First-principles data

a bilayer of GaSe-type Ga2SeTe (Se-Ga-Ga-Te from the bottom) on GaSe-type Ga2SeTe (Te-Ga-Ga-Se from the bottom) in AbbA BccB stacking, sites lettered from the bottom, anions in capitals by rev-vdW-DF2 in Quantum ESPRESSO on VASP's geometries (remark: not checked against measurements; a Janus layer's step is sensitive to this code's pseudopotentials) -> electrostatic potential offset between vacuum plateaus (top minus bottom) -13.1 mV
HfSe₂-supported SnSSe layer (Se-Sn-S bottom to top) in AbC AbC registry, registry given bottom first, anions in caps, strained to a shared lattice constant a by HSE06-D3(BJ) on r²SCAN+rVV10 geometries (remark: not checked against measurements) -> electrostatic potential offset between vacuum plateaus (top minus bottom) -329.9 mV
a 5-layer stack of H-MoTe2 in AbA BcB CaC AbA CaC stacking, sites lettered from the bottom, anions in capitals by HSE06-D3(BJ) on r²SCAN+rVV10 geometries (remark: not checked against measurements) -> electrostatic potential offset between vacuum plateaus (top minus bottom) -107.6 mV, out-of-plane 2D polarization (positive upward) -0.953 pC/m
a bilayer of WSiGeN4 (N-Si-N-W-N-Ge-N from the bottom) on WSi2N4 in AbBcBbA CaAbAaC stacking, sites lettered from the bottom, anions in capitals, strained to a common lattice by HSE06-D3(BJ) on r²SCAN+rVV10 geometries (remark: not checked against measurements) -> electrostatic potential offset between vacuum plateaus (top minus bottom) -697.2 mV
HfSSe (Se-Hf-S from the bottom) on HfS₂ bilayer with the top layer displaced halfway from the AbC AbC toward the AbC BcA stacking, registry given bottom first, anions in caps, strained to a shared lattice constant a by rev-vdW-DF2 (remark: not checked against measurements) -> electrostatic potential offset between vacuum plateaus (top minus bottom) 17.1 mV
parallel bilayer of GaSe-type GaTe in AbbA BccB stacking, stacking listed bottom to top, anions in uppercase by r²SCAN+rVV10 (remark: not checked against measurements) -> electrostatic potential offset between vacuum plateaus (top minus bottom) -39.4 mV, average electrostatic potential at the top-layer atoms relative to the bottom-layer atoms -40.9 mV, electron transfer from the bottom layer to the top layer 1.19 ×10¹² cm⁻²
bilayer of GaSe-type Ga2SSe (Se-Ga-Ga-S from the bottom) on SnS2 in AbC BaaB stacking, registry given bottom first, anions in caps, strained to a shared lattice constant a by optB86b-vdW (remark: not checked against measurements) -> electrostatic potential offset between vacuum plateaus (top minus bottom) -206.5 mV, rigid-layer shear (C) mode frequency 15.4 cm^-1, layer-breathing mode (LBM) frequency for rigid layers 29.0 cm^-1
antiparallel bilayer of H-WTe2 on ZrS2 in AbC BaB stacking, registry given bottom first, anions in caps, strained to a shared lattice constant a by optB86b-vdW (remark: not checked against measurements; rough, as the gap is nearly or fully closed) -> electrostatic potential offset between vacuum plateaus (top minus bottom) 493.2 mV, rigid-layer shear (C) mode frequency 10.5 cm^-1, layer-breathing mode (LBM) frequency for rigid layers 30.8 cm^-1
two-layer SnSSe on ZrSe₂ heterostructure in the AbC AcB stacking, with Se-Sn-S sequence from the bottom in the top layer, registry given bottom first, anions in caps, strained to a shared lattice constant a by rev-vdW-DF2 (remark: not checked against measurements) -> electrostatic potential offset between vacuum plateaus (top minus bottom) -246.9 mV, rigid-layer shear (C) mode frequency 17.0 cm^-1, layer-breathing mode (LBM) frequency for rigid layers 32.0 cm^-1